diamond cubic Si (Fd-3m), B on Si's site next to a vacancy of Si, charge 0, Cs symmetry
functional: PBEsol at r2SCAN's lattice
mean distance from B to 3 Si neighbours (for the defect's B, 64-site cell, one k-point): 2.028 Å

Ca–Fe pair (neutral atoms, isolated), lowest electronic state found, relative to the separated-atom limit
functional: scalar-relativistic PBE0
remark: not checked against measurements
interaction energy (1.1 Å apart): 37.02 eV
interaction energy (1.2 Å apart): 22.88 eV
interaction energy (1.3 Å apart): 14.14 eV
interaction energy (1.4 Å apart): 8.623 eV
interaction energy (1.5 Å apart): 5.264 eV
interaction energy (1.6 Å apart): 3.380 eV

amorphous In-Ga-Zn oxide (In:Ga:Zn = 1:1:4), Zn atom (bonded to 3 O; 3.84 Å from the defect) at an O vacancy (charge +2; the missing O was bonded to 1 In, 1 Ga and 1 Zn; nearest metals In at 2.3 Å, Zn at 2.5 Å, Ga at 2.7 Å, In at 3.4 Å and In at 3.5 Å)
functional: DFT-r2SCAN
remark: not checked against measurements; a learned potential made the glass; without the cell's charged background, about 0.2 eV higher per unit of positive charge; with the core hole its sign may differ
initial-state Zn 1s binding-energy shift (relative to its element's mean in the defect-free film): 0.70 eV
initial-state Zn 1s binding-energy shift (relative to the same atom without the defect): -0.02 eV

EtSH adsorbed on fluorinated wurtzite ZnO(10-10), with 11.9 F per nm², not dissociated, surface concentration 0.75E14 cm-2
functional: r2SCAN+rVV10
remark: the surface is metastable, as it has a lower form; a bond of the surface opens
deformation energy of the surface: 0.88 eV
deformation energy of the adsorbate: 0.02 eV
interaction energy of the deformed adsorbate and surface: -2.06 eV
nonlocal dispersion term of the adsorption energy: -0.22 eV

C$_2$H$_6$* dissociation to C$_2$H$_5$* + H* at the (111) surface of iridium
functional: optB88-vdW//rev-vdW-DF2
remark: the same calculation in rev-vdW-DF2 missed its lab check
activation barrier from the adsorbed reactant: 0.63 eV
energy of the transition state relative to the gas-phase reactant: 0.31 eV

O–Tl pair (neutral atoms, isolated), spin treatment: unrestricted, state: lowest found
functional: scalar-relativistic r2SCAN
net number of unpaired spins (0.2 Å apart): 1
net number of unpaired spins (0.25 Å apart): 1
net number of unpaired spins (0.3 Å apart): 1
net number of unpaired spins (0.35 Å apart): 1
net number of unpaired spins (0.4 Å apart): 1
net number of unpaired spins (0.45 Å apart): 1

GeSi$_3$ (P$\bar{4}$m2, no. 115), tellurium dopant on a germanium site, chemically ordered alloy, growth conditions giving the lowest formation energy, Δμ(Te) = -0.21 eV, Δμ(Ge) = 0 eV with respect to elemental Te and Ge
functional: r2SCAN with HSE06 band edges
remark: not converged with the cell's size; not checked against measurements
formation energy with Fermi level at valence band top (charge 0): 2.50 eV

monoclinic ZrO2 (P21/c), C on O's site next to a vacancy of O, charge +1, spin 1/2, on the O site with 4 Zr at a mean 2.21 Å and the O site with 3 Zr at a mean 2.09 Å, about C1 symmetry, nucleus: O with 4 Zr at 2.14 to 2.34 Å, 2.67 Å from the atom with the most spin
functional: DFT-HSE06
remark: this charge is never the stable one
net p spin on the atom (in its PAW sphere): 0.048 electrons

CCHCHCC adsorbed on the Al/Ni termination of NiAl(110)
functional: optB88-vdW//rev-vdW-DF2
remark: the same calculation in rev-vdW-DF2 missed its lab check
formation energy (against CH4(g) and H2(g)): 7.34 eV

hydroxylated monoclinic HfO2(-111), with 2.3 terminal OH and 2.3 bridging OH per nm², C atom (bonded to O, and to Hf of the surface) of intact adsorbed CO, coverage 0.76 per nm²
functional: r2SCAN+rVV10
bond length C-O: 1.12 Å
bond length C-Hf (to the surface): 2.54 Å
height above the adsorbate-free surface's top heavy atom: 0.6 Å

Al substituting for Co at the coincidence interface of Si-terminated CoSi2(111) with β-Si3N4(0001), A = 0.49 nm² per solute, coincidence lattice of 4:1 surface meshes, azimuthal rotation 0°, Si$_3$N$_4$ strained by -1.2% and -1.2%
functional: DFT-r2SCAN
remark: this method missed its lab check; an idealized interface, with no sites tried inside the Si3N4; the fracture surfaces are metastable
Rice-Wang change in the work of separation per solute atom (negative if embrittling) (solute on the CoSi2 fracture surface): -0.43 eV
change in the work of separation per area (solute on the CoSi2 fracture surface): -0.14 J/m²

aqueous conversion of [Cu(S2O3)(H2O)3] (square pyramidal, doublet, ligand bound by 1 S and 1 sulfuryl O) to [Cu(S2O3)(H2O)2] (square planar, doublet, ligand bound by 1 S and 1 sulfuryl O), balanced by liquid water; ligand, in any protonation state: thiosulfate
functional: r2SCAN-D4/SMD//B3LYP-D4 with no outer waters
remark: not checked against measurements
standard Gibbs energy change at 25 °C: 9.5 kJ/mol

amorphous indium gallium zinc oxide with an atomic ratio of In:Ga:Zn = 1:4:1, Ga atom (bonded to 5 O; 3.98 Å from the defect) at interstitial H (charge +1; as a hydroxyl; nearest metals Ga at 2.5 Å, In at 2.7 Å, Ga at 2.8 Å, In at 3.1 Å and Ga at 3.2 Å)
functional: LAK on r2SCAN geometries
remark: such values missed their lab check; a learned potential made the glass
quadrupole coupling C_Q of ⁷¹Ga: -19.4 MHz

bare C54-phase TiSi$_2$(001), surface Ti atom (bonded to 8 Si, and to Cl of the adsorbate; level with the adsorbate-free surface's top heavy atom; one of 3 alike) beside reacted SiHCl3 (split into Cl2HSi (on Si and Ti) and Cl (on Ti)), surface coverage 0.64 nm⁻²
functional: PBEsol ΔSCF on r2SCAN+rVV10 geometries
remark: its lab check passed, but had no case like this; the thin slab distorts; the surface is metastable, as it has a lower form; its calibration, in a metal, may not carry over; other products may be lower
core-level Ti 2p3/2 binding energy (from the Fermi level, calibrated to one measured line): 453.89 eV

bare Ru(0001) slab, Si atom (in C2H6NSi; bonded to N, and to 3 Ru of the surface) of reacted SiH3(NMe2) (split into C2H6NSi (on Ru) and 3 × H (on Ru)), surface coverage 0.99 nm⁻²
functional: r2SCAN ΔSCF on r2SCAN+rVV10 geometries
remark: its lab check passed, but had no case like this; other products may be lower
core-level Si 2p3/2 binding energy (from the Fermi level, calibrated to one measured line): 99.54 eV

zinc-blende gallium arsenide, arsenic monovacancy, charge 0, spin 1/2, about Cs symmetry, nucleus: Ga with 4 As at 2.45 to 2.46 Å, 4.14 Å from the atom with the most spin, mean of 2 alike
functional: DFT-HSE06
remark: this charge is never the stable one; the isotropic part lacks core polarization
principal ⁶⁹Ga hyperfine value (smallest in size): 133 MHz
principal ⁶⁹Ga hyperfine value (middle in size): 135 MHz
principal ⁶⁹Ga hyperfine value (largest in size): 152 MHz